Computed values

Calculations on RuFeAl$_2$ in Fm$\bar{3}$m with DFT (PBEsol) yield a C12 of 151.6 GPa, a C44 of 129.2 GPa, a maximum local spin moment of 1.078 μB, a Hill-averaged Poisson ratio of 0.282, a longitudinal sound velocity v$_l$ (polycrystalline) of 6.887 km/s and a transverse sound velocity v$_t$ of the polycrystalline aggregate of 3.793 km/s. Calculations on TaCo$_2$Ni in I$\bar{4}$m2 with DFT (PBEsol) yield a C12 of 220.1 GPa, a C13 of 188.6 GPa, a C33 of 379.1 GPa, a C44 of 148.4 GPa, a maximum local spin moment of 0.900 μB and a Hill-averaged Poisson ratio of 0.298. With DFT (PBEsol), we obtain for TiMnAl$_2$ in P4/mmm a C12 of 54.03 GPa, a C13 of 101.6 GPa, a C33 of 167.8 GPa, a C44 of 129.2 GPa, a maximum local spin moment of 2.283 μB and a Hill-averaged Poisson ratio of 0.240. Calculations on MoIr2Co in I4/mmm with DFT (PBEsol) yield a C12 of 247.8 GPa, a C13 of 222.5 GPa, a C33 of 488.2 GPa, a C44 of 199.2 GPa, a maximum local spin moment of 1.064 μB and a Hill-averaged Poisson ratio of 0.266.